{"compound": "the reaction SiFCH3* → SiCH3* + F* on Pt(111)", "method": "rev-vdW-DF2", "Si-F distance in the transition state (breaking bond) [Å]": 2.71, "magnitude of the transition state's imaginary frequency (rigid slab) [cm-1]": 72, "net Bader charge on the adsorbate in the transition state [e]": 0.95, "zero-point correction to the forward barrier [eV]": -0.03}
{"compound": "an extra Ag atom in porous organosilicate glass (SiCOH) with two methyl groups to three Si", "system": "mean over cells' lowest sites", "method": "r2SCAN meta-GGA", "remark": "not checked against measurements; the glass is a bond-switching model", "transition level above valence band (+1/0) [eV]": 3.65, "transition level above valence band (0/-1) [eV]": 4.63}
{"compound": "W", "space_group": "Im-3m, No. 229", "system": "ordered alloy formed by replacing 1 out of every 16 W atoms with Ga, neutral W₁₅Ga supercell, space group Pm-3m, uniaxial tension along [100], transverse stresses relaxed", "method": "r2SCAN meta-GGA", "transverse strain (perpendicular to the load and to [010], at 15% tensile strain) [%]": -4.8, "transverse strain (perpendicular to the load and to [010], at 17.5% tensile strain) [%]": -5.8}
{"compound": "near-interface oxygen vacancy in the a-Al₂O₃/ZnO(11-20) stack", "system": "2.1 Å deep in the a-Al₂O₃ layer measured from interface 1, bonded to 3 Al", "method": "TASK", "remark": "one site in one model; one charge is only metastable; a charge may be bound only by the small cell; the same calculation in HSE06 missed its lab check", "transition level above valence band of ZnO (+1/0) [eV]": 2.54}